{"compound": "Zr3Ge3Ta2C2", "space_group": "Fmmm", "method": "r²SCAN+SOC", "electronic density of states near the Fermi level (within about 0.4 eV) [states/eV per atom]": 0.679}